Simulation summary

DFT (PBE) predicts that a (100)-oriented film of Fe2Ni3 (parent-cubic {211} orientation, thickness of about 7 Å, with replacement of the outermost iron by palladium) has an electronic density of states near the Fermi level (within about 0.2 eV) of 1.009 states/eV per atom, a spin polarization P close to the Fermi level of -68.47 % and a largest atomic spin magnetic moment of 2.656 μ_B.
DFT (LDA) gives a neutral Hf vacancy (3-fold site) in HfWN2 (P3) (36-atom cell) an electronic density of states near the Fermi level (within about 0.4 eV) of 0.244 states/eV per atom.